Simulation summary

compound & system & method & remark & result \\
\hline
methyl-capped low-cristobalite SiO$_{2}$(101) with 2.4 trimethylsiloxyl groups and 2.4 OH per nm² & etch step (*O)Si(CH3)3 + HBr(g) → (*O)SiBr(CH3)2 + CH4(g) (HBr replacing CH3), 1.63 nm² cell & transition-state theory on HSE06-D3(BJ)//r2SCAN+rVV10 & r2SCAN+rVV10 missed its lab check on barriers & log10 of the rate per empty site in s⁻¹ for gas-phase reactant at 1 Torr crossing the barrier at 25 °C -16.3; log10 of the rate per empty site in s⁻¹ for gas-phase reactant at 1 Torr crossing the barrier at 250 °C -8.3; log10 of the rate per empty site in s⁻¹ for gas-phase reactant at 1 Torr crossing the barrier at 600 °C -3.9; log10 of the first-order rate constant in s⁻¹ for reaction of the adsorbed reactant at 25 °C -11.8; log10 of the first-order rate constant in s⁻¹ for reaction of the adsorbed reactant at 250 °C -1.3; log10 of the first-order rate constant in s⁻¹ for reaction of the adsorbed reactant at 600 °C 4.1 \\
Cl/Ge(110) & reaction P(SiH3)3(g) + Cl* → P(SiH3)2* + SiH3Cl(g) (exchange with a surface group; the two bonds swap partners) at a surface Ge atom, 1.36 nm² cell & transition-state theory on ωB97M-V//r2SCAN+rVV10 & not checked against measurements; includes the strain of a crowded layer & base-10 logarithm of the per-site rate (s⁻¹, per free site) of barrier crossing from the gas at 1 Torr and 300 °C -19.1; base-10 logarithm of the per-site rate (s⁻¹, per free site) of barrier crossing from the gas at 1 Torr and 400 °C -16.4; base-10 logarithm of the per-site rate (s⁻¹, per free site) of barrier crossing from the gas at 1 Torr and 500 °C -14.4; log₁₀ of the first-order rate constant for reaction from the adsorbed state, in s⁻¹, at 300 °C -11.7; log₁₀ of the first-order rate constant for reaction from the adsorbed state, in s⁻¹, at 400 °C -8.6; log₁₀ of the first-order rate constant for reaction from the adsorbed state, in s⁻¹, at 500 °C -6.3 \\
Si0.5Ge0.5(100)-(2×1), with one Cl on each dimer atom & etch step (*Ge)2(*GeCl)SiCl + HCl(g) → (*Ge)(*GeCl)SiCl2 + *GeH (HCl breaking the Si-Ge back bond), at the Si that starts bonded to Cl at 2.04, Ge at 2.38, Ge at 2.39 and Ge at 2.46 Å, whose 2.38 Å bond breaks, 1.22 nm² cell & transition-state theory on rev-vdW-DF2//r2SCAN+rVV10 & r2SCAN+rVV10 missed its lab check on barriers; one random arrangement of the alloy & log10 reaction rate (s⁻¹ per free site, from gas, 1 Torr, 25 °C) -19.9; log10 reaction rate (s⁻¹ per free site, from gas, 1 Torr, 250 °C) -10.2; log10 reaction rate (s⁻¹ per free site, from gas, 1 Torr, 600 °C) -4.9; base-10 logarithm of the first-order rate constant in s⁻¹ for reaction of the adsorbed reactant at 25 °C -13.5; base-10 logarithm of the first-order rate constant in s⁻¹ for reaction of the adsorbed reactant at 250 °C -3.0 \\
otherwise Br-saturated Si(001)(2×1) & reaction SiHCl3(g) → SiHCl2* + Cl* (dissociative adsorption) at the two atoms of one dimer (bare Si and bare Si), 2.36 nm² cell & transition-state theory on rev-vdW-DF2//r2SCAN+rVV10 & r2SCAN+rVV10 missed its lab check on barriers & base-10 logarithm of the per-site rate (s⁻¹, per free site) of barrier crossing from the gas at 1 Torr and 400 °C 2.1; base-10 logarithm of the per-site rate (s⁻¹, per free site) of barrier crossing from the gas at 1 Torr and 600 °C 1.9; base-10 logarithm of the per-site rate (s⁻¹, per free site) of barrier crossing from the gas at 1 Torr and 800 °C 1.8; base-10 logarithm of the per-site rate (s⁻¹, per free site) of barrier crossing from the gas at 1 Torr and 1000 °C 1.7; log₁₀ of the first-order rate constant for reaction from the adsorbed state, in s⁻¹, at 400 °C 9.7; log₁₀ of the first-order rate constant for reaction from the adsorbed state, in s⁻¹, at 600 °C 10.2 \\